Computed values

Compound & Space group & System & Functional & Remark & Result \\
\hline
the aqueous reaction HF + [Si(OH)3(OAl(OH)3)]⁻ → SiF(OH)3 + [Al(OH)4]⁻ & - & undissociated molecules at 1 mol/L in pure water, no explicit solvent & ωB97M-V/C-PCM//B3LYP-D4 & checked against only a few measurements; continuum solvation is poor at so high a charge & ΔG_rxn at 25 °C -0.2 kJ mol⁻¹ \\
CoSi (cobalt monosilicide) & P2_13 & freestanding 1.1 nm thick membrane with (100) surface orientation, made, 20-atomic-layer slab, both surfaces Co/Si-terminated and cut 0.87 Å above the next Co/Si layer, ordered H adlayer on the top surface at 5.2 atoms/nm² & r2SCAN & magnetic here, unlike the bulk, perhaps spuriously & adsorbate height h_H measured from the film's topmost atom 1.12 angstrom; shortest H(ads)–Si interatomic distance 1.66 angstrom; shortest H(ads)–Co interatomic distance 1.67 angstrom \\
HfN (hafnium nitride) & Fm-3m & nickel substitutional on hafnium (NiHf) & optB86b-vdW on r²SCAN geometries & not checked against measurements & solution energy of Ni relative to bulk Ni and bulk Hf 3.17 eV \\
bare Mo(110) & - & reaction Mo(PhEt)2 → C16H19Mo* + H* (by C-H scission; Mo(PhEt)2 = bis(ethylbenzene)molybdenum) at a full inhibitor layer of trimethoxy(propyl)silane (bound by Si(nPr)(OMe)3 → SiC5H13O2* + CH2O* + ½ H2; 2.0 per nm²), 1.54 nm² cell & r²SCAN+rVV10 & not checked against measurements; an unconfirmed saddle & ΔE‡ relative to the separated reactants 0.42 eV; transition-state energy relative to the adsorbed state 1.27 eV; ΔE‡ shift of the TS level by the inhibitor (inhibited − uninhibited, best site on each) 3.95 eV \\
complexation equilibrium [Ni(H2O)6]²⁺ + C4H4O6²⁻ ⇌ [Ni(C4H4O6)(H2O)5] + H2O in water & - & ligand, in any protonation state: L-tartrate & PBE0-D3(BJ)/SMD//B3LYP-D4 with 12 explicit outer waters & the same calculation in ωB97M-V/SMD missed its lab check; the method's mean absolute error on like measurements is 2.2 log units & log stability constant (log₁₀ K) at 25 °C 7.1 \\
gas-phase dissociative ionization e⁻ + Ir(Me-amd)(CO) → Ir(CO)⁺ + Me-amd + 2 e⁻ & - & Me-amd: N,N'-dimethylacetamidinato & ωB97M-V//ωB97X-D3(BJ) & not checked against measurements & thermochemical reaction threshold ΔE(0 K) 11.85 eV \\
amorphous SiO2 with 4.1×10¹⁴ OH/cm² & - & reaction O-H* + HfCl4 → O-HfCl3* + HCl at a full inhibitor layer of (3-aminopropyl)triethoxysilane (bound by APTES + H* → SiC7H18NO2* + C2H6O; 1.4 per nm²), 1.45 nm² supercell & r²SCAN+rVV10 & not checked against measurements; from a constrained structure, not a true saddle; one patch of a glass that a learned potential made; the products lie above the transition state; the slab has a lower form & ΔE‡ relative to the separated reactants -0.80 eV; ΔE‡ shift of the TS level by the inhibitor (inhibited − uninhibited, best site on each) -0.07 eV \\
adsorbed CH3NCH2 on Si-terminated Mo3Si(110) & - & - & detailed balance with unit sticking on r²SCAN+rVV10//rev-vdW-DF2 & the same calculation in rev-vdW-DF2 missed its lab check on binding energies & log₁₀ of the desorption rate coefficient in s⁻¹ at 200 °C 0.4; log₁₀ of the desorption rate coefficient in s⁻¹ at 300 °C 3.5; log₁₀ of the desorption rate coefficient in s⁻¹ at 400 °C 5.6 \\
clean Si-Co-Si trilayer-terminated CoSi2(111) & - & Al atom (bonded to 3 Cl, and to Co of the surface) of intact adsorbed AlCl3, surface concentration Γ = 0.91 nm⁻² & PBEsol ΔSCF on r²SCAN+rVV10 geometries & its lab check passed, but had no case like this; its calibration, in a metal, may not carry over & binding energy E_b of the aluminum 2p3/2 level with respect to the Fermi energy after calibration to one experimental line 74.02 eV \\
gaseous MoCl4(NCMe)2 & - & NCMe: acetonitrile & ωB97M(2)//PBE0-D3(BJ) & - & E_BS − E_T (broken-symmetry singlet vs triplet) 29.2 kJ mol⁻¹ \\
Cu adatom at a close-packed step on Cu(100) with Ag at alternate step-edge sites & - & - & PBEsol & the same calculation in r2SCAN+rVV10 missed its lab check on barriers; the adatom is metastable, as it's lower once it enters or rearranges the surface; the added element's arrangement is assumed & activation energy for adatom hopping on the upper terrace 0.630 eV; hopping activation energy along the base of the step 0.477 eV; energy barrier for an adatom at the upper step edge to hop down to the lower terrace 0.910 eV; Schwoebel barrier for hopping over the step edge (descent saddle less terrace saddle) 0.439 eV; push-out barrier for step descent, from the upper edge 0.334 eV; saddle-point energy for step descent by exchange relative to the terrace-diffusion saddle point -0.137 eV \\
the reaction Rh(EtCp)(chd)* → Rh(cyclo[C(CHCH3)CHCHCHCH])(chd)* + H* on Rh(111) & - & chd: 1,3-cyclohexadiene & optB88-vdW//rev-vdW-DF2 & this method puts whole depositions too far uphill & energy of reaction with all species adsorbed separately -2.07 eV \\
the gas-phase dissociative electron attachment e⁻ + Ge(OH)2 → Ge(OH)⁻ + OH & - & - & PBE0-D3(BJ)//ωB97X-D3(BJ) & not checked against measurements & thermochemical reaction threshold ΔE(0 K) 3.74 eV \\
amorphous 10:1:1 indium-gallium-zinc oxide & - & O atom (neighbours In at 2.11 Å (which has 5 O), In at 2.23 Å (4 O), In at 2.25 Å (5 O), In at 2.34 Å (5 O); 2.09 Å from the defect) at an O vacancy (charge +2; the missing O was bonded to 4 In; nearest metals In at 2.1 Å, In at 2.3 Å, In at 2.7 Å, In at 2.9 Å and In at 3.2 Å) & r2SCAN & not checked against measurements; a learned potential made the glass; without the cell's charged background, about 0.2 eV higher per unit of positive charge; with the core hole its sign may differ & initial-state O 1s binding energy relative to the average for oxygen in the defect-free film 0.88 eV; ΔE_B(O 1s, initial state) with respect to the same site in the defect-free cell 0.91 eV \\
gas-phase dissociative ionization e⁻ + Si(GeH3)(OMe)3 → Si(OMe)3⁺ + GeH3 + 2 e⁻ & - & - & r²SCAN-D4//ωB97X-D3(BJ) & not checked against measurements & thermochemical reaction threshold ΔE(0 K) 9.30 eV \\
C2H2 adsorbed on the hydrogen-terminated Si0.5Ge0.5(100) surface with a (2×1) dimer reconstruction and a single H on each dimer atom & - & undissociated, 0.82 molecules/nm² & rev-vdW-DF2//r²SCAN+rVV10 & not checked against measurements; one random arrangement of the alloy; at best metastable, as a reacted form is lower in r2SCAN+rVV10 & E_ad (negative values indicate attraction to the surface) -0.14 eV \\
AlN (aluminum nitride) & - & zinc substitutional on aluminum (ZnAl), net magnetization 2 μB (q = +1), 1 μB (q = 0) & HISS & such values missed their lab check & E(q = +1, R_eq of q = 0) − E(q = +1, R_eq of q = +1) 0.67 eV; Huang-Rhys parameter for charge state +1, from the relaxed geometry of charge state 0 15; effective harmonic phonon energy of the q = +1 potential energy curve in the +1/0 configuration coordinate diagram 36 meV; E(q = 0, R_eq of q = +1) − E(q = 0, R_eq of q = 0) 0.89 eV; Huang-Rhys parameter for charge state 0, from the relaxed geometry of charge state +1 16; effective harmonic phonon energy of the q = 0 potential energy curve in the +1/0 configuration coordinate diagram 48 meV \\
amorphous InGaZnO4 with a low mass density of 4.75 g cm⁻³ & - & In atom (bonded to 5 O at 2.09 to 2.29 Å), non-defective cell, melt-quench realization 8 & r2SCAN & such values missed their lab check, which had only other elements; a learned potential made the glass & C_Q(¹¹⁵In) 278 MHz; EFG tensor asymmetry 0.45 \\
Al3Sc (scandium trialuminide) & Pm-3m & iridium substitutional on scandium (IrSc) & r2SCAN & not checked against measurements & solution energy of Ir relative to bulk Ir and bulk Sc 1.38 eV \\
one zinc atom on free-standing graphene with a six-atom hole (one ring) whose 6 rim atoms each carry one fluorine atom & - & - & HSE06+rVV10 on r²SCAN+rVV10 geometries & the same calculation in r2SCAN+rVV10 missed its lab check & energy at the top of the pass-through barrier, relative to the atom far from the sheet 3.32 eV; energy of the penetration transition state referenced to the adatom on the pristine sheet 3.47 eV \\
Si-Si bond-breaking attack of OH⁻(aq) on the Si(OH)2F-SiH3 cluster model of silicon & - & 3 extra explicit H2O, [etchant] = 1 M, associative pathway & B3LYP-D4/C-PCM & this method missed its lab check & Gibbs free energy increase at 25 °C between the two points that define the ωB97M-V barrier 53.8 kJ mol⁻¹ \\
scandium–bromine neutral-atom pair in isolation & - & lowest-lying state found, central collision (b = 0), energy in the centre-of-mass frame & scalar-relativistic ωB97M-V & not checked against measurements & r_min(E = 1 eV) 1.802 angstrom; r_min(E = 3 eV) 1.730 angstrom; r_min(E = 10 eV) 1.572 angstrom; r_min(E = 30 eV) 1.349 angstrom; r_min(E = 100 eV) 1.053 angstrom; r_min(E = 300 eV) 0.794 angstrom \\
a-In-Ga-O (cation ratio In:Ga = 1:1) & - & In atom (bonded to 5 O and 1 H; to 5 O without the defect; 1.98 Å from the defect) at interstitial H (charge -1; as H on metal; nearest metals In at 1.7 Å, In at 2.0 Å, Ga at 3.2 Å, Ga at 3.5 Å and In at 3.5 Å) & r2SCAN & such values missed their lab check, which had only other elements; a learned potential made the glass; usually not the lowest form at this charge; includes a lasting rearrangement of the glass & C_Q(¹¹⁵In) -197 MHz; EFG tensor asymmetry 0.56 \\
complexation reaction [AuCl3(H2O)] + Cl⁻ ⇌ [AuCl4]⁻ + H2O in aqueous solution & - & - & ωB97M-V/C-PCM//B3LYP-D4 with no outer waters & the same calculation in ωB97M-V/SMD missed its lab check & log stability constant (log₁₀ K) at 25 °C 14.9 \\